When hcp Ru₀.₈₃₃Ta₀.₁₆₇ random alloy with an I2 stacking fault on (0001) (unsegregated) is calculated with RPBE on r2SCAN geometries (remark: the same calculation in r2SCAN missed its lab check), the stacking fault energy (SFE) is 318 mJ/m².
When the coherent twin boundary with (101̄2) as the twin plane in beryllium (P6₃/mmc) is calculated with RPBE on r2SCAN geometries (remark: not checked against measurements), the fault energy per unit area is 663 mJ/m².
We ran PBEsol on r2SCAN geometries on the coherent twin boundary with (101̄1) as the twin plane in zirconium (P6₃/mmc) (remark: not checked against measurements) and found that its fault energy per unit area is 101 mJ/m².
When the antiphase boundary on (001) in Ni3Si (Pm-3m) (with a shift of 1/2[110]) is calculated with PBEsol on r2SCAN geometries (remark: the same calculation in r2SCAN missed its lab check), the fault energy per unit area is 627 mJ/m².
When the coherent twin boundary with (111) as the twin plane in indium arsenide (F4̄3m) (rotation twin, +2% biaxial in-plane strain (tension positive)) is calculated with r²SCAN (remark: not checked against measurements), the fault energy per unit area is 18.3 mJ/m².
We ran HSE06 on r2SCAN geometries on the intrinsic I1 fault on the (0001) plane in aluminum nitride (P6₃mc) (εxx = εyy = +2%, with x and y in the plane) (remark: not checked against measurements) and found that its fault energy per unit area is 153 mJ/m².
When the I1 stacking fault on (0001) in Hf (P63/mmc) (under 2% compressive biaxial strain in the plane) is calculated with r²SCAN (remark: not checked against measurements), the fault energy per unit area is 193 mJ/m².
When random fcc Ag₀.₇₅Au₀.₂₅ alloy with an intrinsic stacking fault on (111) (unsegregated) is calculated with r²SCAN (remark: this method missed its lab check), the stacking fault energy (SFE) is 21.7 mJ/m².
When the intrinsic stacking fault on (111) in a random diamond-cubic Ge0.75Sn0.25 alloy (unsegregated) is calculated with HSE06 on r2SCAN geometries (remark: the same calculation in r2SCAN missed its lab check; the cell has little or no gap), the stacking fault energy (SFE) is 57.9 mJ/m².
When the antiphase boundary on (110) in RuAl (Pm-3m) (with a shift of 1/2[1-11], after sliding sideways from the ideal structure, under 2% tensile biaxial strain in the plane) is calculated with PBEsol on r2SCAN geometries (remark: the same calculation in r2SCAN missed its lab check), the fault energy per unit area is 626 mJ/m².
We ran LDA on r2SCAN geometries on the intrinsic I1 fault on the (0001) plane in yttrium (P6₃/mmc) (remark: not checked against measurements) and found that its fault energy per unit area is -9.2 mJ/m².
When the stacking fault (4,2) on (0001) in SiC (P63mc) (4H polytype, Zhdanov numbers counted towards the Si face) is calculated with LDA on r2SCAN geometries (remark: not checked against measurements), the fault energy per unit area is 7.4 mJ/m².
We ran HSE06 on r2SCAN geometries on the extrinsic stacking fault (ESF) on (0001) in silicon (P6₃/mmc) (remark: not checked against measurements) and found that its fault energy per unit area is -101 mJ/m².
We ran LDA on r2SCAN geometries on the coherent twin boundary with (111) as the twin plane in germanium (Fd3̄m) (εzz = +3% (z ∥ plane normal), enthalpy at the corresponding fixed σzz) (remark: not checked against measurements) and found that its fault energy per unit area is 30.2 mJ/m².
When the coherent twin boundary through the anions on (111) in TiC (Fm-3m) is calculated with RPBE on r2SCAN geometries (remark: not checked against measurements), the fault energy per unit area is 1557 mJ/m².
When the IDB*-type inversion domain boundary on the (101̄0) plane of beryllium oxide (P6₃mc) is calculated with LDA on r2SCAN geometries (remark: not checked against measurements), the fault energy per unit area is 250 mJ/m².
When the intrinsic stacking fault (ISF) on (111) in platinum (Fm3̄m) (εzz = +3% (z ∥ plane normal), enthalpy at the corresponding fixed σzz) is calculated with PBEsol on r2SCAN geometries (remark: not checked against measurements), the fault energy per unit area is 249 mJ/m².
When the intrinsic stacking fault on (111) in AlAs (F-43m) (under 3% tensile strain along the plane's normal, counting the work against that constant stress) is calculated with r²SCAN (remark: not checked against measurements), the fault energy per unit area is 17.6 mJ/m².
When the superlattice intrinsic stacking fault on (111) in TiAl (P4/mmm) (with a shift of 1/6[11-2], under 3% tensile strain along the plane's normal, counting the work against that constant stress) is calculated with r²SCAN (remark: this method missed its lab check; a lower, probably false magnetic state was set aside), the fault energy per unit area is 207 mJ/m².
We ran RPBE on r2SCAN geometries on hcp Ru₀.₉₁₇Ta₀.₀₈₃ random alloy with an I2 stacking fault on (0001) (unsegregated) (remark: the same calculation in r2SCAN missed its lab check) and found that its stacking fault energy (SFE) is 457 mJ/m².
When the embedded four-layer slab with hexagonal stacking on (111) in boron phosphide (F4̄3m) (for the pair of bounding faces) is calculated with PBEsol on r2SCAN geometries (remark: not checked against measurements), the fault energy per unit area is 117 mJ/m².
We ran PBEsol on r2SCAN geometries on the T2 (I3) stacking fault on (0001) in gallium nitride (P6₃mc) (remark: not checked against measurements) and found that its fault energy per unit area is 40.7 mJ/m².
We ran PBEsol on r2SCAN geometries on the intrinsic stacking fault (ISF) on (111) in indium phosphide (F4̄3m) (electron concentration 10×10²⁰ cm⁻³) (remark: not checked against measurements) and found that its fault energy per unit area is 21.7 mJ/m².
When the antiphase boundary on (110) in CuBe (Pm-3m) (with a shift of 1/2[1-11]) is calculated with r²SCAN (remark: this method missed its lab check), the fault energy per unit area is 293 mJ/m².
When the intrinsic (111) fault in a sphalerite-structure CdTe₀.₅Se₀.₅ random alloy (unsegregated) is calculated with HSE06 on r2SCAN geometries (remark: the same calculation in r2SCAN missed its lab check), the stacking fault energy (SFE) is 4.0 mJ/m².
We ran LDA on r2SCAN geometries on the antiphase boundary with (110) as its boundary plane in Cu-Pd compound CuPd (Pm3̄m) (fault vector 1/2[11̄1], slid laterally off the ideal configuration) (remark: the same calculation in r2SCAN missed its lab check) and found that its fault energy per unit area is 146 mJ/m².
When the antiphase boundary with (110) as its boundary plane in aluminum antimonide (F4̄3m) (2×10²⁰ h⁺/cm³ in the valence band) is calculated with LDA on r2SCAN geometries (remark: not checked against measurements), the fault energy per unit area is 393 mJ/m².
When the antiphase boundary with (110) as its boundary plane in zinc telluride (F4̄3m) (after in-plane rigid-body translation from the ideal structure, 3% compressive strain normal to the plane, including work against the constant stress) is calculated with HSE06 on r2SCAN geometries (remark: not checked against measurements), the fault energy per unit area is 1281 mJ/m².
When the (101̄0) Holt-type IDB in gallium phosphide (P6₃mc) (after in-plane rigid-body translation from the ideal configuration) is calculated with HSE06 on r2SCAN geometries (remark: not checked against measurements), the fault energy per unit area is 555 mJ/m².
When the coherent twin boundary with (111) as the twin plane in boron arsenide (F4̄3m) (rotation twin, +2% biaxial in-plane strain (tension positive)) is calculated with LDA on r2SCAN geometries (remark: not checked against measurements), the fault energy per unit area is 23.4 mJ/m².
We ran RPBE on r2SCAN geometries on the coherent twin boundary with (101̄2) as the twin plane in ruthenium (P6₃/mmc) (remark: not checked against measurements) and found that its fault energy per unit area is 887 mJ/m².
We ran PBEsol on r2SCAN geometries on the intrinsic stacking fault (ISF) on (111) in boron nitride (F4̄3m) (2×10²⁰ h⁺/cm³ in the valence band) (remark: not checked against measurements) and found that its fault energy per unit area is 176 mJ/m².